First-principles data

Calculations on Li4PCl (R-3m) with PET-OMat-S (machine-learned potential) yield a formation energy of -1.03 eV per atom.
Calculations on monoclinic cobalt tin oxide Co<sub>2</sub>SnO<sub>5</sub> (No. 15) with PBE+U yield a formation energy of -1.51 eV per atom.
With MACE-MPA-0+D3(BJ) (machine-learned potential), we obtain for rhombohedral RbLiTaNbO<sub>6</sub> (No. 160) a formation energy of -2.67 eV per atom.
Calculations on Sr3NbHf2O9 (P4/mmm) with SevenNet-l3i5 (machine-learned potential) yield a formation energy of -3.15 eV per atom.
Calculations on tetragonal barium hafnium lead oxide Ba<sub>2</sub>HfPbO<sub>6</sub> (No. 123) with SevenNet-l3i5 (machine-learned potential) yield a formation energy of -2.53 eV per atom.
With MACE-MPA-0 (machine-learned potential), we obtain for tetragonal barium hafnium oxide BaHf<sub>3</sub>O<sub>6</sub> (No. 123) a formation energy of -2.90 eV per atom.
With RPBE, we obtain for orthorhombic SnTiSi<sub>2</sub>O<sub>8</sub> (No. 47) a formation energy of -2.03 eV per atom.
Calculations on Be3In (P-6m2) with DFT (PBE) (remark: doubtful: it includes the strain energy of another functional's geometry) yield a formation energy of 0.70 eV per atom.
Calculations on RbNaS (P4/nmm) with PET-MAD-S 1.6 (machine-learned potential) yield a formation energy of -1.31 eV per atom.
With SevenNet-l3i5+D3(BJ) (machine-learned potential), we obtain for tetragonal LaTaO<sub>4</sub> (lanthanum tantalate) (No. 115) (remark: doubtful) a formation energy of -2.99 eV per atom.
With SevenNet-l3i5 (machine-learned potential), we obtain for ZrSi3O8 (P2/m) a formation energy of -2.64 eV per atom.
Calculations on hexagonal hafnium vanadium nitride HfVN<sub>2</sub> (No. 174) with TPSS (remark: doubtful: it includes the strain energy of another functional's geometry) yield a formation energy of -1.24 eV per atom.
With SCAN, we obtain for Pb4SSe3 (Pmm2) (remark: doubtful: it includes the strain energy of another functional's geometry) a formation energy of -0.60 eV per atom.
Calculations on hexagonal Ga<sub>2</sub>SeS (No. 187) with DFT-LDA yield a formation energy of -0.69 eV per atom.
With DFT-LDA, we obtain for ZrHfSiGe (Pmm2) a formation energy of -0.60 eV per atom.
Calculations on rhombohedral calcium hafnium hydride CaHfH<sub>6</sub> (No. 166) with revPBE (remark: doubtful: it includes the strain energy of another functional's geometry) yield a formation energy of -0.18 eV per atom.
Calculations on monoclinic copper gallium aluminum oxide Cu<sub>2</sub>GaAlO<sub>4</sub> (No. 12) with DFT-LDA yield a formation energy of -1.93 eV per atom.
With MACE-MPA-0 (machine-learned potential), we obtain for trigonal EuZn<sub>2</sub>CSe (No. 156) a formation energy of -0.23 eV per atom.
With DFT (PBE), we obtain for tetragonal copper lead phosphide CuPbP<sub>2</sub> (No. 122) a formation energy of 0.13 eV per atom.
With DFT (PBE), we obtain for cubic potassium hexabromostannate a formation energy of -1.32 eV per atom. Measurements on K2SnBr6 (phase not stated) find a formation enthalpy of -1218 kJ/mol (298 K).
Calculations on trigonal cerium titanium oxide Ce<sub>2</sub>TiO<sub>6</sub> (No. 164) with MACE-MPA-0+D3(BJ) (machine-learned potential) yield a formation energy of -3.39 eV per atom.
With revTPSS, we obtain for tetragonal In<sub>3</sub>Al intermetallic (No. 139) (remark: doubtful: it includes the strain energy of another functional's geometry) a formation energy of 0.11 eV per atom.
Calculations on rhombohedral indium gallium antimonide InGa<sub>4</sub>Sb<sub>5</sub> (No. 160) with DFT (PBE) yield a formation energy of -0.16 eV per atom.
Calculations on rhombohedral Pb<sub>2</sub>CGe (No. 160) with DFT (PBEsol) yield a formation energy of 0.42 eV per atom.
Calculations on tetragonal cobalt nickel zinc fluoride CoNiZnF<sub>6</sub> (No. 102) with PBE+U yield a formation energy of -2.44 eV per atom.
Calculations on hexagonal NiGe (nickel germanide) (No. 194) with DFT-LDA yield a formation energy of -0.36 eV per atom.
With DFT (PBEsol), we obtain for hexagonal Ca<sub>3</sub>HfCAs<sub>2</sub> (No. 187) a formation energy of -0.51 eV per atom.
Calculations on trigonal Fe<sub>3</sub>CoMn<sub>2</sub> intermetallic (No. 156) with MS2 (remark: doubtful: it includes the strain energy of another functional's geometry) yield a formation energy of 0.26 eV per atom.
Calculations on CuZr (Pm-3m) with RPBE (remark: doubtful: it includes the strain energy of another functional's geometry) yield a formation energy of -0.11 eV per atom.
With DFT (PBE), we obtain for WSMoO9 (P2/m) a formation energy of -1.27 eV per atom.
With rVV10, we obtain for trigonal Si<sub>2</sub>GeSn (No. 156) a formation energy of 0.15 eV per atom.
Calculations on trigonal niobium chromium molybdenum nitride NbCrMo<sub>4</sub>N<sub>6</sub> (No. 156) with PET-OMat-S (machine-learned potential) yield a formation energy of -0.56 eV per atom.